First-principles data

r2SCAN+U run on CuPtCrO₄ (P4₁22) finished: net magnetic moment μ = 0.00 μB per atom
DFT-r2SCAN run on YBeSiN₃ (Cc) finished: net magnetic moment μ = 0.00 μB per atom
DFT-r2SCAN run on KSnBi (P6₃mc) finished: net magnetic moment μ = 0.00 μB per atom
DFT-HSE06 run on La₃YO₆ (Ia-3) finished: net magnetic moment μ = 0.00 μB per atom
DFT-r2SCAN run on LaPd₃Au₉ (C2/m) finished: net magnetic moment μ = 0.00 μB per atom
r2SCAN+rVV10 run on Cd₂AuInTe₄ (I-42m) finished: net magnetic moment μ = 0.00 μB per atom
DFT-r2SCAN run on Y2Si2O7 (P41212) finished: net magnetic moment μ = 0.00 μB per atom
DFT-r2SCAN run on ZrBeB (P-6m2) finished: net magnetic moment μ = 0.00 μB per atom
DFT-r2SCAN run on SrMgZnN2 (P-3m1) finished: net magnetic moment μ = 0.00 μB per atom
r2SCAN+rVV10 run on GaAl₂As₃ (P6₃mc) finished: net magnetic moment μ = 0.00 μB per atom
DFT-HSE06 run on Ag₂WO₄ (Pnnm) finished: net magnetic moment μ = 0.00 μB per atom
r2SCAN+rVV10 run on Zn₃Ru₈Te₁₉ (Pmn2₁) finished: net magnetic moment μ = 0.00 μB per atom
r2SCAN+rVV10 run on AuSnTe (P213) finished: net magnetic moment μ = 0.00 μB per atom
r2SCAN+rVV10 run on Sr3Ag8TiNb3O13 (P4/nmm) finished: net magnetic moment μ = 0.00 μB per atom
r2SCAN+U run on V₂WO₆ (P4₂/mnm) finished: net magnetic moment μ = 0.00 μB per atom
r2SCAN+rVV10 run on Cu₃Cd₆In₃Sn₂S₁₄ (P1) finished: net magnetic moment μ = 0.00 μB per atom